Calculated properties

zirconium nitride iodide (P2₁/m) / HSE06 / calculated band-gap energy 2.69 eV
SrPtSi₃ (I4mm) / r2SCAN+rVV10 / upper edge of the occupied d band -2.47 eV